DFT results

[PBEsol on r²SCAN+rVV10 geometries] free-standing (101)-oriented film of polar orthorhombic HfO2 (Pmn21, 6 cation layers thick), orientation indexed to a 3.4 × 5.1 × 3.8 Å cell, 2 H2O taken up at each surface in every 26 Å² lateral cell, face naming from the as-cut polarization (remark: the same calculation in r2SCAN+rVV10 missed its lab check; the film left that phase as it relaxed, and what it became depends on the search; rough, as the bare film leaves this phase): energy change from the bare film (per H2O taken up, negative if favorable) = -1.327 eV
[PBEsol on r²SCAN+rVV10 geometries] substrate-free Hf0.5Zr0.5O2 film 6 cation layers thick, cut parallel to the (100) plane of the non-polar Pbcn crystal, indices based on a 4.9 × 5.7 × 5.2 Å unit cell, layered Hf/Zr ordering, 1 adsorbed H2O per face, 30 Å² surface cell (remark: the same calculation in r2SCAN+rVV10 missed its lab check; the bare film is only metastable): energy change from the bare film (per H2O taken up, negative if favorable) = -1.865 eV
[r²SCAN+rVV10] unsupported (101) nanosheet comprising 8 cationic layers of orthorhombic Pca21-ZrO2, polar axis ∥ c, HCl coverage of 1 per 37 Å² cell on each face, face signs from as-cut P (remark: not checked against measurements; the film left that phase as it relaxed, and what it became depends on the search; the bare film is only metastable): energy change from the bare film (per HCl taken up, negative if favorable) = -3.098 eV